Simulation summary

When a (100) slab of ScAu₈Ag₂ (about 14 Å thick (on the ordered crystal's own axes), with Zn for the outermost Ag) is calculated with vdW-DF3-opt2, the density of states within about 0.2 eV of the Fermi level is 0.301 states/eV per atom.

When Pt replacing Co in SrCoRuGe₂ (I-4m2, No. 119) (1 in 5) is calculated with HSE06 hybrid DFT, the substitution energy is -2.1 eV.

When the (110) surface of Zr2NbBi (P4/mmm) (10.4 Å film) is calculated with AM05, the work function is 3.7 eV.

When the (100) surface of SrRhNiGa2 (I-4m2) (4.1 Å film) is calculated with HSE06 hybrid DFT, the density of states within about 0.2 eV of the Fermi level is 0.527 states/eV per atom.

When a (110)-oriented surface of Ni₃Ga₂Al (P4/mmm, No. 123) (6.1 Å film) is calculated with HSE12, the density of states within about 0.2 eV of the Fermi level is 0.377 states/eV per atom.

When At₂Br (C2, No. 5) is calculated with rVV10, the volume is 42 Å³ per atom.

When V substituting for Al in C11b Cr2Al (I4/mmm) (1 in 9) is calculated with r2SCAN meta-GGA, the lattice constant a is 2.918 Å, the lattice constant c is 8.674 Å, the mean distance from the doped site to its 14 nearest neighbours is 2.691 Å and the change in volume per atom is -0.288 %.

When a neutral Mg monovacancy (next to 4 Mg and 12 Zn) in Mg₃AgZn₈ (P3m1, No. 156) (36-atom cell) is calculated with BEEF-vdW, the density of states within about 0.4 eV of the Fermi level is 0.271 states/eV per atom.

When Al₄PAs₂Sb (I-4, No. 82) is calculated with PBE0, the calculated band gap is 2.3 eV.

When Rb₂RhF₆ (P-3m1, No. 164) is calculated with r2SCAN0, the calculated gap between filled and empty levels is 3.499 eV and the largest spin moment on one atom is 0.724 μB.

When a neutral S vacancy (next to 2 Sn and 1 Zr) in HfZrSn2S8 (C2/m) (24-atom cell) is calculated with r2SCAN meta-GGA, the calculated gap between filled and empty levels is 0.000 eV.

When a neutral Rh monovacancy in RhCoAl₂ (Fm-3m, No. 225) (32-atom cell) is calculated with HSE06 hybrid DFT, the density of states within about 0.4 eV of the Fermi level is 0.199 states/eV per atom.

When Mg₂Ag₃PdAl₄ (P1, No. 1) is calculated with SOGGA, the energy of formation is -0.2 eV per atom.

We ran HSE06+D3(BJ) on Sb₄As₂TeS₃ (Cm, No. 8) (remark: doubtful: it includes the strain energy of another functional's geometry) and found that its energy of formation is -0.2 eV per atom.

When a neutral In monovacancy (site 1 of 2) in CaIn₆Sn (P4/mmm, No. 123) (32-atom cell) is calculated with r2SCAN+SOC, the density of states within about 0.4 eV of the Fermi level is 0.428 states/eV per atom.

We ran HSE06 hybrid DFT on a (110)-oriented surface of Ti₂CoGa (P4/mmm, No. 123) (5.9 Å film) and found that its density of states within about 0.2 eV of the Fermi level is 0.548 states/eV per atom.

We ran DFT (PBEsol) on a (001)-oriented surface of CaCu₄P₂ (P4₂/mnm, No. 136) (9.4 Å film) and found that its density of states within about 0.2 eV of the Fermi level is 0.193 states/eV per atom.

We ran DFT (PBEsol) on a (100)-oriented surface of La₃IrPt₂ (C2/m, No. 12) (6.9 Å film) (remark: doubtful) and found that its density of states within about 0.2 eV of the Fermi level is 0.759 states/eV per atom.

We ran r2SCAN meta-GGA on a (10-10) film of Zr3Ir2PdAl3 (about 12 Å thick (on the ordered crystal's own axes), with Hf for the outermost Zr) and found that its density of states within about 0.2 eV of the Fermi level is 0.588 states/eV per atom.

We ran r2SCAN meta-GGA on a neutral Ni monovacancy (site 2 of 2) in Ni₃GeSe₄ (I-42m, No. 121) (32-atom cell, from the pure elements) and found that its defect formation energy is 0.3 eV.

When Sr₃RhIn₃Sn₂ (P-62m, No. 189) is calculated with DFT (PBEsol) (remark: without LO-TO splitting), the top optical phonon is 152 cm⁻¹.

When a (100)-oriented surface of MnCo₄Ni₄ (I4/mmm, No. 139) (7.4 Å film) is calculated with HSE12, the density of states within about 0.2 eV of the Fermi level is 0.144 states/eV per atom, the spin polarisation near the Fermi level is 41.26 % and the largest spin moment on one atom is 3.924 μB.

When a neutral Ti monovacancy in Ti₂Ir₂Sn (P4/mbm, No. 127) (30-atom cell, from the pure elements) is calculated with r2SCAN meta-GGA, the defect formation energy is 4.0 eV.

We ran rVV10 on the (0001) surface of MgSnP (R-3m) (9.1 Å film) and found that its electron affinity is 3.2 eV.